Simulation summary

Crystal; Symmetry; System; Method; Remark; Computed band gap [eV]
trigonal copper aluminum fluoride CuAlF₆; P-3; (0001) plane strained biaxially by -0.8%; HSE; doubtful; 3.5
MgIr2Sn2; P4/nmm; -; OFR2; -; 0.0
rhombohedral Pt₃Cu₂ intermetallic; R-3m; at 5 GPa; HSE; -; 0.0
AgCuAl2S4; I-42m; at 10 GPa; SOGGA; -; 1.7
B2 TaRu; Pm-3m; at 4.5 GPa; AM05+SOC; -; 0.0
monoclinic La₃Te₂S₂; C2/m; -; r²SCAN; -; 0.0
trigonal SnSiO₄; P321; -; RS-DDH; -; 6.1
rhombohedral tantalum tungsten boride Ta₂WB₆; R-3m; uniaxially strained by +1% along [11-20]; r²SCAN; -; 0.0
tetragonal Sc₄PtAg₃ intermetallic; P4/mmm; -; GGA-PBEsol; -; 0.0
C8H8OS2; P-1; -; DSH; -; 4.1
monoclinic LuSbO₄; P2/c; at the lattice parameters of LuBiO₄; HSE; -; 3.3
SnSi3As4S4; P1; -; HSE06+D3(BJ); -; 1.6